## Al3Mg3Sc2 (P-6m2, No. 187)
r2SCAN results
colour CIELAB (L*): 82
colour CIELAB (a*): -1
colour CIELAB (b*): 5
colour CIELAB (C*): 5

## AlRh3Pu2 (R-3m, No. 166)
r2SCAN results
electrons per atom (filled shells, Pu 6d): 2.4
band centre from the Fermi level (filled shells, Pu 6d): -2.85 eV
electrons per atom (filled shells, Pu 5f): 5.3
band centre from the Fermi level (filled shells, Pu 5f): -1.25 eV
electrons per atom (filled shells, Rh 4d): 8.3
band centre from the Fermi level (filled shells, Rh 4d): -2.68 eV